KAgO2 [P21/c], (010) surface, 5.6 Å film / GGA-PBEsol / electron affinity 4.23 eV
In2TeSe [R3m], sheet, 2 layers / PBE+D3(BJ) (remark: doubtful) / electron affinity 4.25 eV
In3AsSb2 [Imm2], (010) surface, 6.8 Å film / revTPSS / electron affinity 4.45 eV
γ-GaSe [R3m], sheet, 1 layer / HSE06@PBE / electron affinity 3.45 eV; vs observed: GaSe (phase not stated): electron affinity 3.35 eV
(11-20) GaInSb2 surface [P3m1], film thickness 6.6 Å / GGA-PBE / electron affinity 4.40 eV
(11-20) magnesium phosphide surface [P-3m1], film thickness 12.4 Å / PBE0@PBE / electron affinity 2.78 eV
(11-20) MgZnSe2 surface [P3m1], film thickness 10.4 Å / GGA-PBE / electron affinity 3.73 eV
(110) zinc blende magnesium selenide surface, film thickness 16.8 Å / HSE06@PBE / electron affinity 3.19 eV
indium monotelluride, sheet / GGA-PBEsol / electron affinity 3.86 eV
(110) rock salt lead telluride surface, film thickness 9.2 Å / vdW-DF2 / electron affinity 3.98 eV; vs observed: PbTe (Fm-3m): electron affinity 4.6 eV
(0001) alpha-quartz silica surface, film thickness 12.7 Å / DFT-LDA / electron affinity 4.95 eV; vs observed: SiO2 (phase not stated): electron affinity 0.9 eV
(010) In3PAsSb surface [Cm], film thickness 4.4 Å / GGA-PBEsol / electron affinity 3.64 eV
(100) InGa4As5 surface [I-4], film thickness 13.7 Å / DFT-LDA / electron affinity 4.34 eV
Sn3SSe5, sheet / WC (remark: doubtful) / electron affinity 5.03 eV
ZrNBr [R-3m], sheet, 1 layer / DFT-LDA / electron affinity 4.92 eV
FeB-type TiSi [Pnma], (100) surface, 6.5 Å film / r2SCAN+rVV10 / electron affinity 2.98 eV
(001) Rb2CaH4 surface [I4/mmm], film thickness 21.9 Å / GGA-PBEsol / electron affinity 1.04 eV
(11-20) yttrium orthoaluminate surface [R-3c], film thickness 5.3 Å / GGA-PBE / electron affinity 2.32 eV
(010) Cd2ZnSeTe2 surface [Imm2], film thickness 6.5 Å / PBE0@PBE / electron affinity 3.27 eV
GaAl2As3 [Imm2], (100) surface, 6.1 Å film / DFT-LDA / electron affinity 5.02 eV
(010) gold(III) oxide surface [Fdd2], film thickness 9.6 Å / GGA-PBEsol / electron affinity 6.40 eV
MnNiCl4, sheet / GGA-PBEsol / electron affinity 5.60 eV
WSSe [Cm], sheet, layer count 2 / HSE06@PBE (remark: doubtful) / electron affinity 3.61 eV
BiSbSe2Te [R3m], sheet, layer count 2 / HSE (remark: doubtful: the run may have ended in a false, metastable or unconverged electronic or spin state) / electron affinity 4.63 eV
alpha-Sn [Fd-3m], (110) surface, 11.6 Å film, hydrogen-capped / GGA-PBEsol / electron affinity 4.15 eV
(11-20) AgGaNBr surface [R3m], film thickness 5.0 Å / GGA-PBEsol / electron affinity 4.84 eV
CdBiS2Cl [Pnma], (001) surface, 18.8 Å film / HSE06@PBE / electron affinity 3.75 eV
(100) alpha-cristobalite-like carbon dioxide surface, film thickness 4.1 Å / GGA-PBE / electron affinity 3.37 eV
InGaSe2, sheet / r²SCAN (remark: doubtful) / electron affinity 4.34 eV
SnGeO4 [I41md], (110) surface, 9.4 Å film / r²SCAN / electron affinity 6.41 eV
boron nitride, sheet / PBE+D3 / electron affinity 1.39 eV
Mg5ZnO6, (100) film, approximately 13 Å thick, with Cd on the outermost Mg sites / GGA-PBEsol / electron affinity 4.31 eV